According to r2SCAN+rVV10 with HSE06 band edges, interstitial N in cristobalite-like GeSe2 (space group I-42d) (in the growth that favours it most, with chemical potentials relative to the elements of -1.03 eV for N) (remark: a lower state may be missing; an unsure finite-size correction; not checked against measurements) has a defect formation energy at the valence band maximum (q = +3) of 3.13 eV. According to HSE, Sb on Al's site in MgAl2O4 spinel (space group Fd-3m) (with the pure elements as reservoirs) (remark: not checked against measurements) has a defect formation energy at the valence band maximum (q = -4) of 34.02 eV. At the r2SCAN with HSE06 band edges level, Br on N's site in Al7BN8 (space group Cm) (an ordered alloy, on the 2a site with 1 B + 3 Al neighbours at a mean 1.83 Å, in the growth that favours it most, with chemical potentials relative to the elements of -1.5 eV for Br and -2.75 eV for N) (remark: a lower state may be missing; the host itself is unstable; the chemical potentials are unsure; not converged with the cell's size; not checked against measurements) shows a defect formation energy at the valence band maximum (q = +2) of -1.75 eV and a ΔHf (EF = E_VBM + Eg/2) of 3.33 eV. According to r2SCAN with HSE06 band edges, tellurium on the sulfur site (TeS) in cubic S3SeZn4 (space group P-43m) (alloy with ordered site occupancies, growth conditions best suited to forming the defect, μ_Te − μ_Te(elemental) = 0 eV, μ_S − μ_S(elemental) = -0.83 eV) (remark: not checked against measurements) has a defect formation energy at the valence band maximum (q = 0) of 0.36 eV. According to r2SCAN with HSE06 band edges, ruthenium on the aluminum site (RuAl) in tetragonal AlInP2 (space group P-4m2) (under the most favourable growth conditions for the dopant, Δμ_Ru = -0.72 eV and Δμ_Al = -0.82 eV relative to the elemental phases) (remark: not checked against measurements) has a defect formation energy at the valence band maximum (q = -3) of 8.82 eV and a ΔHf (EF = E_VBM + Eg/2) of 2.38 eV. According to r2SCAN with HSE06 band edges, an interstitial aluminum atom (Al_i) in orthorhombic MgO2Zn (space group Pmc21) (ordered alloy, at the chemical-potential limit that minimizes the defect formation energy, μ_Al = -3.57 eV referenced to the element) (remark: a lower state may be missing; the host itself is unstable; the chemical potentials are unsure; not checked against measurements) has a defect formation energy at the valence band maximum (q = +1) of 2.07 eV. At the r2SCAN with HSE06 band edges + a polaron self-interaction correction level, lithium on the scandium site (LiSc) in monoclinic Al7N8Sc (space group Cm) (alloy with ordered site occupancies, growth conditions best suited to forming the defect, μ_Li − μ_Li(elemental) = -0.56 eV, μ_Sc − μ_Sc(elemental) = -3.33 eV) (remark: the host itself is unstable; the chemical potentials are unsure; not checked against measurements) shows a defect formation energy at the valence band maximum (q = -1) of 4.51 eV. At the r2SCAN+rVV10 with HSE06 band edges level, interstitial Ar in orthorhombic Sb2Se3 (space group Pnma) (in the growth that favours it most, with chemical potentials relative to the elements of 0 eV for Ar) (remark: a lower state may be missing; the guest may have taken a host atom's site; not converged with the cell's size; not checked against measurements) shows a defect formation energy at the valence band maximum (q = +2) of 0.69 eV. At the r2SCAN with HSE06 band edges level, Ir on B's site in BN (space group F-43m) (in the growth that favours it most, with chemical potentials relative to the elements of 0 eV for Ir and -1.6 eV for B) (remark: not converged with the cell's size; not checked against measurements) shows a defect formation energy at the valence band maximum (q = +1) of 8.58 eV, a defect formation energy at the valence band maximum (q = 0) of 11.56 eV, a defect formation energy at the valence band maximum (q = -1) of 15.44 eV, a defect formation energy at the valence band maximum (q = -2) of 21.09 eV and a ΔHf (EF = E_VBM + Eg/2) of 11.47 eV. At the HSE level, sodium on the aluminum site (NaAl) in cubic Al4AsSb3 (space group P-43m) (atomically ordered alloy, each species in equilibrium with its pure elemental phase) (remark: not converged with the cell's size; not checked against measurements) shows a defect formation energy at the valence band maximum (q = 0) of 2.39 eV. At the r2SCAN with HSE06 band edges level, interstitial P in Si2CN4 (space group Aea2) (with chemical potentials relative to the elements of -1.09 eV for P) (remark: a lower state may be missing; the host itself is unstable; the chemical potentials are unsure; not checked against measurements) shows a defect formation energy at the valence band maximum (q = +1) of 2.35 eV, a defect formation energy at the valence band maximum (q = 0) of 4.51 eV, a defect formation energy at the valence band maximum (q = -1) of 7.30 eV, a defect formation energy at the valence band maximum (q = -2) of 11.82 eV and a ΔHf (EF = E_VBM + Eg/2) of 4.41 eV. At the HSE level, copper on the lanthanum site (CuLa) in hexagonal lanthanum oxide (space group P-3m1) (using elemental reference phases for the atomic chemical potentials) (remark: a hybrid suits this metal reservoir poorly; not checked against measurements) shows a defect formation energy at the valence band maximum (q = -1) of 10.18 eV and a defect formation energy at the valence band maximum (q = -2) of 12.65 eV. At the r2SCAN with HSE06 band edges level, N on As's site in luzonite Ga3AlAs4 (space group P-43m) (an ordered alloy, in the growth that favours it most, with chemical potentials relative to the elements of -2.01 eV for N and 0 eV for As) (remark: not checked against measurements) shows a defect formation energy at the valence band maximum (q = 0) of 3.03 eV and a ΔHf (EF = E_VBM + Eg/2) of 3.03 eV. According to HSE, an interstitial arsenic atom (As_i) in zircon-type hafnium silicate (using elemental reference phases for the atomic chemical potentials) (remark: a lower state may be missing; not checked against measurements) has a defect formation energy at the valence band maximum (q = -5) of 37.76 eV. At the r2SCAN+rVV10 with HSE06 band edges level, rhodium on the arsenic site (RhAs) in alpha-arsenic telluride (space group C2/m) (at the 4i position with 6 Te nearest neighbours, average bond length 2.87 Å, under the growth conditions giving the lowest formation energy, Δμ(Rh) = -1.93 eV, Δμ(As) = -0.02 eV vs. the elemental references) (remark: not checked against measurements) shows a defect formation energy at the valence band maximum (q = 0) of 0.71 eV. At the r2SCAN with HSE06 band edges level, antimony on the titanium site (SbTi) in rhombohedral barium titanate (μ_Sb = 0 eV and μ_Ti = 0 eV, referenced to the elements) (remark: not checked against measurements) shows a defect formation energy at the valence band maximum (q = +1) of 2.99 eV and a ΔHf (EF = E_VBM + Eg/2) of 4.97 eV. At the r2SCAN with HSE06 band edges level, rhodium on the aluminum site (RhAl) in cubic Al3GaP4 (space group P-43m) (alloy with ordered site occupancies, growth conditions best suited to forming the defect, μ_Rh − μ_Rh(elemental) = -1.3 eV, μ_Al − μ_Al(elemental) = -1.03 eV) (remark: not checked against measurements) shows a defect formation energy at the valence band maximum (q = +2) of 1.48 eV, a defect formation energy at the valence band maximum (q = +1) of 1.80 eV, a defect formation energy at the valence band maximum (q = 0) of 2.72 eV, a defect formation energy at the valence band maximum (q = -1) of 4.08 eV, a defect formation energy at the valence band maximum (q = -2) of 6.41 eV and a ΔHf (EF = E_VBM + Eg/2) of 2.72 eV. At the r2SCAN with HSE06 band edges + a hydrogenic model with r2SCAN's band mass level, selenium on the phosphorus site (SeP) in B3 aluminum phosphide (under the most favourable growth conditions for the dopant, Δμ_Se = -1.68 eV and Δμ_P = -1.49 eV relative to the elemental phases) (remark: not checked against measurements) shows a defect formation energy at the valence band maximum (q = 0) of 0.83 eV. According to r2SCAN with HSE06 band edges, iron on the lead site (FePb) in orthorhombic lead zirconate (on the 4g position, coordinated by 4 O at 2.50 Å on average, in its most favourable growth limit, with μ_Fe = -0.53 eV and μ_Pb = 0 eV relative to the elemental phases) (remark: not checked against measurements) has a defect formation energy at the valence band maximum (q = +3) of -1.65 eV, a defect formation energy at the valence band maximum (q = +2) of -1.34 eV, a defect formation energy at the valence band maximum (q = +1) of -0.40 eV, a defect formation energy at the valence band maximum (q = 0) of 1.52 eV, a defect formation energy at the valence band maximum (q = -1) of 4.60 eV and a defect formation energy at the valence band maximum (q = -2) of 7.99 eV.